DFT results

AgH4YO4 [#10] was studied in MACE-MPA-0+D3(BJ) (machine-learned potential) (remark: without LO-TO splitting), where its maximum zone-center phonon frequency (no LO-TO splitting) equals 3729 cm⁻¹.
Within GGA-PBEsol, Ga6P5As [#156] (+2.25% shear strain between [0001] and [1-100]) (remark: without LO-TO splitting) is found to have a maximum zone-center phonon frequency (no LO-TO splitting) of 380 cm⁻¹.
B1 yttrium nitride was studied in rev-vdW-DF2 (remark: without LO-TO splitting), where its maximum zone-center phonon frequency (no LO-TO splitting) equals 185 cm⁻¹.
BiAlPAs [#156] (on the lattice of InAlPAs) was studied in GGA-PBE (remark: without LO-TO splitting), where its maximum zone-center phonon frequency (no LO-TO splitting) equals 411 cm⁻¹.
CSi5N8 [#166] was studied in MACE-MPA-0 (machine-learned potential) (remark: without LO-TO splitting), where its maximum zone-center phonon frequency (no LO-TO splitting) equals 934 cm⁻¹.
Within GGA-PBE, Zn2PCl [#115] (remark: without LO-TO splitting) is found to have a maximum zone-center phonon frequency (no LO-TO splitting) of 351 cm⁻¹.
ZrSn2N4 [Pm] was studied in PET-OMat-S (machine-learned potential) (remark: without LO-TO splitting), where its maximum zone-center phonon frequency (no LO-TO splitting) equals 767 cm⁻¹.
Within MACE-MPA-0 (machine-learned potential), ordered CuTe0.5Se0.5 [#187] (remark: doubtful: it relaxed to a cell whose proportions differ from the given one's by over 8%; without LO-TO splitting) is found to have a maximum zone-center phonon frequency (no LO-TO splitting) of 137 cm⁻¹.
Within DFT-LDA, B1 germanium carbide (-1.5% biaxial strain in the (001) plane) (remark: without LO-TO splitting) is found to have a maximum zone-center phonon frequency (no LO-TO splitting) of 286 cm⁻¹.
WVO4 [#119] was studied in PET-OMat-S (machine-learned potential) (remark: without LO-TO splitting), where its maximum zone-center phonon frequency (no LO-TO splitting) equals 630 cm⁻¹.
Within PET-OMat-S (machine-learned potential), Au4In7Bi [#38] (remark: without LO-TO splitting) is found to have a maximum zone-center phonon frequency (no LO-TO splitting) of 133 cm⁻¹.
Within DFT-LDA, Na2AlBC2 [P-6m2] (remark: doubtful; without LO-TO splitting) is found to have a maximum zone-center phonon frequency (no LO-TO splitting) of 996 cm⁻¹.